## potassium platinum hydride K₂PtH₄ (I4/mmm, No. 139), (100) surface, 14.2 Å thick film
BLYP results
EA: 2.2 eV

## wurtzite GaN (P63mc), neutral N vacancy, 36-atom cell, N-rich
MACE-MPA-0 (machine-learned potential) results
defect formation energy: 3.6 eV

## beta-Si₃N₄, neutral missing N atom (v_N) (site 1 of 2), 28 atoms/cell
DFT-PBE results
remark: doubtful
net spin magnetization integrated over the cell: 0.436 μB
largest atomic spin magnetic moment: 0.112 μB

## wurtzite BeTe
DFT-PBEsol results
remark: doubtful: it includes the strain energy of another functional's geometry
heat of formation: -0.3 eV/atom

## ordered W₀.₅Mo₀.₅Al₅ (P312, No. 149), neutral missing Al atom (v_Al) (site 3 of 5), relative to the pure elements, supercell of 36 atoms
DFT-PBEsol results
defect formation energy: 2.1 eV

## cobalt nickel silicide Co₂NiSi₆ (P3̄m1, No. 164)
PET-OMat-S (machine-learned potential) results
cell volume per atom: 13 Å^3/atom

## Ta₃AlCN₃ (Pmm2, No. 25)
DFT-PBE results
cell volume per atom: 10 Å^3/atom

## ordered SnS₀.₇₅Se₁.₂₅ (Pm, No. 6), 2D form, 1-layer
PET-OMAD-S+D3(BJ) (machine-learned potential) results
cleaving energy: 0.5 J/m2